Computed values

When an Al atom (bonded to 4 W of the surface) of the adsorbed product of the step AlMe* → Al* + Me* (earlier: AlMe3 monomer dissociates at its bond to Me, then the fragment gives Me to the face) on W(110) (clean surface) (coverage 0.88 per nm²) is calculated with r2SCAN+rVV10 (remark: the product may have lower forms), the shortest bond length Al-W (to the surface) is 2.55 Å, the longest bond length Al-W (to the surface) is 2.99 Å and the height above the adsorbate-free surface's top heavy atom is 1.9 Å.